Calculated properties

Q: What does r2SCAN+rVV10 give for hexagonal wurtzite GaN with 2.08% anion-site As doping (zero stress, Ga$_{48}$N$_{47}$As supercell, homogeneous polarization switching via the layered hexagonal phase)?
A: The transition-state cell volume normalised by the number of cation sites is 22.75 Å³, the c/a ratio in the transition-state geometry is 1.445 and the calculated VBM–CBM gap (at the transition state) is 1.65 eV.

Q: What does r2SCAN+rVV10 give for Pca2₁ HfO$_2$ with 6.25% Lu on cation sites, compensated by vacancies on 1.56% of O sites (polar-phase (111) in-plane lattice, ε$_∥$ = 0%, this phase in its lowest-energy epitaxial orientation, single quasirandom Hf$_{30}$Lu$_2$O$_{63}$ supercell)?
A: The V per cation is 33.39 Å³ and the average in-plane normal stress, (σ$_1$ + σ$_2$)/2, tension positive is 0.2 GPa.

Q: What does r2SCAN+rVV10 give for polar Pca2₁ ZrO$_2$ with cation-site fractions of 3.12% Sr and 3.12% Mo (zero stress, single Zr$_{30}$SrMoO$_{64}$ SQS, homogeneous polarization switching via the tetragonal phase)?
A: The transition-state cell volume normalised by the number of cation sites is 34.41 Å³ and the calculated VBM–CBM gap (at the transition state) is 2.48 eV.

Task: estimate the r2SCAN+rVV10 result for wurtzite GaN with Mg on 8.33% of the cation sites and Hf on 8.33% of the cation sites ((0001) film at -2% biaxial strain, one quasi-random Ga40Mg4Hf4N48 cell, lowest unconstrained path found for polarization reversal in 48 formula units).
Answer: transition-state cell volume normalised by the number of cation sites 23.34 Å³, c/a ratio in the transition-state geometry 1.702 and calculated VBM–CBM gap (at the transition state) 2.26 eV

Q: What does r2SCAN+rVV10 give for wurtzite ZnO with 4.17% Na and 4.17% Y on the cation sublattice (cell relaxed to zero stress, single Zn$_{44}$Na$_2$Y$_2$O$_{48}$ SQS, all units switched together via the layered hexagonal phase)?
A: The transition-state cell volume normalised by the number of cation sites is 23.01 Å³, the c/a ratio in the transition-state geometry is 1.298 and the calculated VBM–CBM gap (at the transition state) is 1.42 eV.

Task: estimate the r2SCAN+rVV10 result for polar Pca2₁ Hf$_{0.5}$Zr$_{0.5}$O$_2$ with cation-site fractions of 6.25% Al and 6.25% Ta (polar-phase (001) in-plane lattice, ε$_∥$ = 0%, this phase in its lowest-energy epitaxial orientation, single quasirandom Hf$_{14}$Zr$_{14}$Al$_2$Ta$_2$O$_{64}$ supercell).
Answer: V per cation 33.07 Å³ and average in-plane normal stress, (σ$_1$ + σ$_2$)/2, tension positive 0.0 GPa

Task: estimate the r2SCAN+rVV10 result for polar Pca2₁ ZrO$_2$ with cation-site fractions of 3.12% Zn and 3.12% Mo (zero stress, single Zr$_{30}$ZnMoO$_{64}$ SQS, homogeneous polarization switching via the tetragonal phase).
Answer: transition-state cell volume normalised by the number of cation sites 34.02 Å³ and calculated VBM–CBM gap (at the transition state) 2.49 eV

Q: What does r2SCAN+rVV10 give for Pca2₁ Hf$_{0.75}$Zr$_{0.25}$O$_2$ with 3.12% Sr on cation sites, compensated by vacancies on 1.56% of O sites (0 GPa, one Hf$_{23}$Zr$_8$SrO$_{63}$ quasirandom supercell, lowest of the unconstrained ferroelectric switching paths found, 32 formula units)?
A: The transition-state cell volume normalised by the number of cation sites is 33.33 Å³ and the calculated VBM–CBM gap (at the transition state) is 4.19 eV.

Q: What does r2SCAN+rVV10 give for polar Pca2₁ Hf$_{0.5}$Zr$_{0.5}$O$_2$ with cation-site fractions of 3.12% Ca and 3.12% W (zero external stress, single Hf$_{15}$Zr$_{15}$CaWO$_{64}$ SQS cell, concerted ferroelectric switching by O migration across the cation layers via Pbcm)?
A: The transition-state cell volume normalised by the number of cation sites is 32.80 Å³ and the calculated VBM–CBM gap (at the transition state) is 2.80 eV.

Task: estimate the r2SCAN+rVV10 result for the nonpolar orthorhombic Pbcn polymorph of Hf$_{0.5}$Zr$_{0.5}$O$_2$ at cation fractions of 3.12% Sr and 6.25% Ta (fully relaxed, single Zr$_{15}$Hf$_{14}$Ta$_2$SrO$_{64}$ SQS).
Answer: V per cation 36.63 Å³

Task: estimate the r2SCAN+rVV10 result for wurtzite AlN with Ca on 12.5% of the cation sites and Sn on 12.5% of the cation sites (stress-free, one quasi-random Al36Ca6Sn6N48 cell, uniform polarization reversal through the layered hexagonal structure).
Answer: transition-state cell volume normalised by the number of cation sites 22.12 Å³, c/a ratio in the transition-state geometry 1.283 and calculated VBM–CBM gap (at the transition state) 1.62 eV

Task: estimate the r2SCAN+rVV10 result for Hf$_{0.5}$Zr$_{0.5}$O$_2$ + 9.38 at.% Al + 9.38 at.% V (cation basis), orthorhombic Pbca, antipolar (fully relaxed, single Hf$_{13}$Zr$_{13}$Al$_3$V$_3$O$_{64}$ SQS).
Answer: V per cation 32.48 Å³

Q: What does r2SCAN+rVV10 give for antipolar orthorhombic Pbca HfO$_2$ with a cerium cation fraction of 12.5% (polar-phase (001) in-plane lattice, ε$_∥$ = 0%, this phase in its lowest-energy epitaxial orientation, single quasirandom Hf$_{28}$Ce$_4$O$_{64}$ supercell)?
A: The V per cation is 34.04 Å³ and the average in-plane normal stress, (σ$_1$ + σ$_2$)/2, tension positive is 1.5 GPa.

Q: What does r2SCAN+rVV10 give for N-doped Pca2₁ HfO$_2$ with N substituting on 3.12% of the anion sublattice and compensating O vacancies on 1.56% of O sites (clamping: polar-phase (111) plane at -2% biaxial strain, orientation: lowest in energy for this phase, cell: Hf$_{32}$O$_{61}$N$_2$)?
A: The V per cation is 32.53 Å³ and the average in-plane normal stress, (σ$_1$ + σ$_2$)/2, tension positive is -8.0 GPa.

Task: estimate the r2SCAN+rVV10 result for polar orthorhombic (Pca21) Hf0.5Zr0.5O2 with Ca on 6.25% of the cation sites and compensating vacancies on 3.12% of the O sites ((001) film at 0% biaxial strain, one quasi-random Hf15Zr15Ca2O62 cell, lowest unconstrained path found for polarization reversal in 32 formula units).
Answer: transition-state cell volume normalised by the number of cation sites 33.92 Å³ and calculated VBM–CBM gap (at the transition state) 4.08 eV

Q: What does r2SCAN+rVV10 give for wurtzite ZnO with 8.33% Na and 8.33% B on the cation sublattice (fully relaxed, single Zn$_{40}$Na$_4$B$_4$O$_{48}$ SQS)?
A: The V per cation is 23.12 Å³, the ratio of the c to the a lattice parameter is 1.583 and the average internal structural parameter u is 0.3791.

Task: estimate the r2SCAN+rVV10 result for polar Pca2₁ HfO$_2$ with cation-site fractions of 6.25% Ba and 12.5% Nb (0 GPa, one Hf$_{26}$Nb$_4$Ba$_2$O$_{64}$ quasirandom supercell, lowest of the unconstrained ferroelectric switching paths found, 32 formula units) (remark: the saddle is unconfirmed).
Answer: transition-state cell volume normalised by the number of cation sites 34.43 Å³ and calculated VBM–CBM gap (at the transition state) 3.29 eV

Q: What does r2SCAN+rVV10 give for sphalerite-structure BeO:Mg (16.7 at.% of cations) (fully relaxed, single Be$_{40}$Mg$_8$O$_{48}$ SQS)?
A: The V per cation is 15.07 Å³.

Q: What does r2SCAN+rVV10 give for wurtzite GaN with 25% Ca and 12.5% Nb on the cation sublattice (cell relaxed to zero stress, single Ga$_{30}$Ca$_{12}$Nb$_6$N$_{48}$ SQS, all units switched together via the layered hexagonal phase)?
A: The transition-state cell volume normalised by the number of cation sites is 25.10 Å³, the c/a ratio in the transition-state geometry is 1.307 and the calculated VBM–CBM gap (at the transition state) is 1.32 eV.

Task: estimate the r2SCAN+rVV10 result for Pca2₁ ZrO$_2$ with 6.25% Ga on cation sites, compensated by vacancies on 1.56% of O sites ((111) film with ε$_{xx}$ = ε$_{yy}$ = -1% in the film plane, one Zr$_{30}$Ga$_2$O$_{63}$ SQS supercell, homogeneous reversal via space group Pbcm, O atoms traversing the cation planes) (remark: the polar phase is strongly distorted).
Answer: transition-state cell volume normalised by the number of cation sites 32.79 Å³ and calculated VBM–CBM gap (at the transition state) 3.81 eV

Q: What does r2SCAN+rVV10 give for zinc and titanium co-doped GaN, hexagonal BN-like polymorph with planarity enforced, 8.33% and 8.33% of cation sites respectively (in-plane lattice fixed to that of wurtzite (0001) at -2% biaxial strain, one Ga$_{40}$Zn$_4$Ti$_4$N$_{48}$ special quasirandom structure)?
A: The V per cation is 21.88 Å³, the ratio of the c to the a lattice parameter is 1.645 and the average in-plane normal stress, (σ$_1$ + σ$_2$)/2, tension positive is -30.6 GPa.